Crystal & Theory & Remark & Result \\
\hline
P63/mmc Co(10-11) on Pmc21 AlGaN2(010) [wurtzite (10-10)] & r2SCAN+rVV10 & this method failed a lab check: work of separation & interfacial work of separation 2.59 J m-2 \\
Pnma SrGd$_2$O$_4$(100) covered by P6$_3$/mmc manganese telluride (0001) & r2SCAN+rVV10 & - & interfacial work of separation 0.242 J m-2; closest atomic contact across the interface 3.39 angstrom; interfacial dipole 0.645 eV \\
P$\bar{3}$m1 SrMg$_2$Sb$_2$(10$\bar{1}$1) covered by P6$_3$/mmc barium nickelate (10$\bar{1}$0), fit 2 & r2SCAN+rVV10 & - & interfacial work of separation 1.04 J m-2; closest atomic contact across the interface 2.04 angstrom; interfacial dipole -1.30 eV \\
R3m molybdenum disulfide (0001) covered by R$\bar{3}$ MgPSe$_3$(0001) & r2SCAN+rVV10 & - & interfacial work of separation 0.280 J m-2; closest atomic contact across the interface 3.52 angstrom; interfacial dipole -0.0635 eV \\
RuAl(110) on LaOCl(001) (matlockite structure) & r2SCAN+rVV10 & this method failed a lab check: a work of adhesion's change between two substrates & interfacial work of separation 0.560 J m-2; metal–substrate work of adhesion W$_a$ (not exceeding 2σ_metal) 0.562 J m-2; equilibrium contact angle 142 ° \\
R$\bar{3}$m aluminum carbide (0001) covered by Fd$\bar{3}$m zinc gallate (111) & r2SCAN+rVV10 & - & interfacial work of separation 2.07 J m-2; closest atomic contact across the interface 1.90 angstrom; interfacial dipole -0.299 eV \\
Ag(001) on YOF(0001) (rhombohedral oxyfluoride structure) & r2SCAN+rVV10 & this method failed a lab check: a work of adhesion's change between two substrates & interfacial work of separation 0.450 J m-2; metal–substrate work of adhesion W$_a$ (not exceeding 2σ_metal) 0.452 J m-2; equilibrium contact angle 131 ° \\
Pm-3m TmIn3(110) on Im-3m W(110) & r2SCAN+rVV10 & - & interfacial work of separation 3.02 J m-2; closest atomic contact across the interface 2.77 angstrom; work function of TmIn$_3$ minus that of W -0.918 eV \\
Fm$\bar{3}$m silver chloride (100) covered by Pbam Bi$_2$Al$_4$O$_9$(001) & r2SCAN+rVV10 & - & interfacial work of separation 0.546 J m-2; closest atomic contact across the interface 2.36 angstrom; interfacial dipole -0.873 eV \\
Fm$\bar{3}$m xenon(110) covered by Pm$\bar{3}$m iron rhodium (110) & r2SCAN+rVV10 & this method failed a lab check: work of separation & interfacial work of separation 0.204 J m-2 \\
Pm$\bar{3}$m barium stannate (110) covered by I4$_1$/amd thorium tetrachloride (101) & r2SCAN+rVV10 & - & interfacial work of separation 1.34 J m-2; closest atomic contact across the interface 2.13 angstrom; interfacial dipole 0.732 eV \\
P6$_3$/mmc ruthenium(0001) covered by P$\bar{6}$2m Pt$_2$Ge(10$\bar{1}$0) & r2SCAN+rVV10 & - & interfacial work of separation 3.93 J m-2; closest atomic contact across the interface 2.44 angstrom; work function of Pt$_2$Ge minus that of Ru -0.0162 eV \\
Fd$\bar{3}$m silicon(110) covered by I4$_1$/a calcium tungstate (001), fit 3 & r2SCAN+rVV10 & - & interfacial work of separation 1.05 J m-2; closest atomic contact across the interface 1.71 angstrom; interfacial dipole -0.784 eV \\
lithium(110) on top of dimolybdenum carbide (110) (ζ-Fe2N type) & r2SCAN+rVV10 & - & interfacial work of separation 2.40 J m-2; metal–substrate work of adhesion W$_a$ (not exceeding 2σ_metal) 1.10 J m-2; equilibrium contact angle 0 °; interfacial distance 1.51 angstrom \\
Fm-3m Ag(111) on Cmce P(010) & r2SCAN+rVV10 & this method failed a lab check: work of separation & interfacial work of separation 0.897 J m-2 \\
P4$_2$/mnm tin dioxide (100) covered by R$\bar{3}$m NaErS$_2$(10$\bar{1}$4) & r2SCAN+rVV10 & - & interfacial work of separation 0.641 J m-2; closest atomic contact across the interface 2.32 angstrom; interfacial dipole -1.00 eV \\
P4mm barium titanate (110) covered by I$\bar{4}$2d zinc tin phosphide (110) & r2SCAN+rVV10 & - & interfacial work of separation 1.16 J m-2; closest atomic contact across the interface 2.07 angstrom; interfacial dipole 1.81 eV \\
I4/mmm hafnium dihydride (101) covered by I4/mmm Hf$_3$Te$_2$(001), fit 2 & r2SCAN+rVV10 & - & interfacial work of separation 0.592 J m-2; closest atomic contact across the interface 2.66 angstrom; work function of Hf$_3$Te$_2$ minus that of HfH$_2$ 0.304 eV \\
I41/a AgTcO4(001) on Fd-3m Si(100) & r2SCAN+rVV10 & - & interfacial work of separation 2.57 J m-2; closest atomic contact across the interface 1.62 angstrom; interfacial dipole 0.743 eV \\
Cmcm Fe3Al2Si4(010) on P-6m2 WC(10-11), fit 3 & r2SCAN+rVV10 & - & interfacial work of separation 4.35 J m-2; closest atomic contact across the interface 2.00 angstrom; work function of Fe$_3$Al$_2$Si$_4$ minus that of WC -0.235 eV \\
P$\bar{6}$m2 gallium selenide (0001) covered by Pmc2$_1$ InGaN$_2$(010) [wurtzite (10-10)] & r2SCAN+rVV10 & - & interfacial work of separation 0.439 J m-2; closest atomic contact across the interface 3.19 angstrom; interfacial dipole 0.368 eV \\
R$\bar{3}$m RbLaSe$_2$(0001) covered by P6$_3$mc lead iodide (0001) [4H polytype] & r2SCAN+rVV10 & - & interfacial work of separation 0.173 J m-2; closest atomic contact across the interface 3.81 angstrom; interfacial dipole 1.13 eV \\
R-3m HgIn(01-12) on Fm-3m Cu(100), fit 2 & r2SCAN+rVV10 & - & interfacial work of separation 2.06 J m-2; closest atomic contact across the interface 2.64 angstrom; work function of HgIn minus that of Cu -0.544 eV \\
I41/amd TiO2(101) on P-43m Cu3VS4(110), fit 2 & r2SCAN+rVV10 & - & interfacial work of separation 0.683 J m-2; closest atomic contact across the interface 1.85 angstrom; interfacial dipole 0.369 eV \\
Pnma YF3(010) on Fd-3m Si(110), fit 2 & r2SCAN+rVV10 & - & interfacial work of separation 0.544 J m-2; closest atomic contact across the interface 1.71 angstrom; interfacial dipole -1.21 eV \\
P-3m1 SrMg2As2(0001) on P-4m2 AlInP2(100) [zincblende (110)], fit 2 & r2SCAN+rVV10 & - & interfacial work of separation 0.919 J m-2; closest atomic contact across the interface 2.47 angstrom; interfacial dipole -1.29 eV \\
copper(111) on top of calcium oxide (110) (rock salt type) & r2SCAN+rVV10 & this method failed a lab check: a work of adhesion's change between two substrates & interfacial work of separation 1.35 J m-2; metal–substrate work of adhesion W$_a$ (not exceeding 2σ_metal) 1.35 J m-2; equilibrium contact angle 106 ° \\
Fm$\bar{3}$m titanium nitride (100) covered by I4/m Zr$_5$Te$_4$(110) & r2SCAN+rVV10 & - & interfacial work of separation 1.02 J m-2; closest atomic contact across the interface 2.29 angstrom; work function of Zr$_5$Te$_4$ minus that of TiN 0.777 eV \\
R$\bar{3}$m PtCoO$_2$(01$\bar{1}$2) covered by I4$_1$/amd tin(100) & r2SCAN+rVV10 & - & interfacial work of separation 1.61 J m-2; closest atomic contact across the interface 2.57 angstrom; work function of Sn minus that of PtCoO$_2$ -1.06 eV \\
F$\bar{4}$3m SiGe(110) covered by Pm$\bar{3}$m HoMg(110) & r2SCAN+rVV10 & this method failed a lab check: work of separation & interfacial work of separation 2.89 J m-2 \\
P2$_1$/c strontium metaniobate (010) covered by P4/nmm calcium hydride bromide (001) & r2SCAN+rVV10 & - & interfacial work of separation 0.339 J m-2; closest atomic contact across the interface 2.87 angstrom; interfacial dipole 0.0573 eV \\
Pm$\bar{3}$m strontium titanate (100) covered by Fm$\bar{3}$m calcium oxide (100) & r2SCAN+rVV10 & - & interfacial work of separation 1.27 J m-2; closest atomic contact across the interface 2.14 angstrom; interfacial dipole -2.45 eV \\